Calculated properties

With a calculation of effective masses (r²SCAN on HSE06's structure, without spin-orbit coupling), we obtain for Mg3ScO3N (space group P4/mmm) (remark: or more) an electron mass in the heaviest direction of 50 mₑ and a hole mass in the heaviest direction of 50 mₑ.

Calculations on FeGeSe2 (space group No. 7) with r2SCAN (remark: or more) yield an electron mass in the heaviest direction of 50 mₑ.

With r2SCAN, we obtain for ScZnCsSe3 (space group No. 63) (remark: or more) an electron mass in the heaviest direction of 50 mₑ.

With r2SCAN, we obtain for K2NiF4-type ZrBa2S4 (remark: or more) an electron mass in the heaviest direction of 50 mₑ.

With a calculation of effective masses (r²SCAN on HSE06's structure, without spin-orbit coupling), we obtain for TaSr2O3N (space group No. 71) (remark: or more) an electron mass in the heaviest direction of 50 mₑ.

With r2SCAN, we obtain for MoTh3Y2O12 (space group No. 125) (remark: or more) an electron mass in the heaviest direction of 50 mₑ and a hole mass in the heaviest direction of 50 mₑ.

With r²SCAN+D4, we obtain for ThPI (space group No. 59) (remark: or more) an electron mass in the heaviest direction of 50 mₑ.

Calculations on Ca3Sb2I6 (space group No. 166) with r2SCAN (remark: or more) yield an electron mass in the heaviest direction of 50 mₑ and a hole mass in the heaviest direction of 50 mₑ.

Calculations on NbTlOCl4 (space group No. 5) with r²SCAN+rVV10 (remark: or more) yield an electron mass in the heaviest direction of 50 mₑ.

Calculations on Ac2GeI2 (space group No. 166) with r²SCAN+D4 (remark: or more) yield an electron mass in the heaviest direction of 50 mₑ.

Calculations on Tl2BaBr4 (space group Pmmn) with r²SCAN+rVV10 (remark: or more) yield an electron mass in the heaviest direction of 50 mₑ and a hole mass in the heaviest direction of 50 mₑ.

Calculations on W2XeS4 (space group No. 187) with r²SCAN+rVV10 (remark: or more) yield an electron mass in the heaviest direction of 50 mₑ.